DFT results

Task: estimate the HSE06 hybrid DFT result for Ta2GaSi (R3m, rhombohedral).
Answer: lowest optical phonon at the zone centre (negative if imaginary) 124.1 cm⁻¹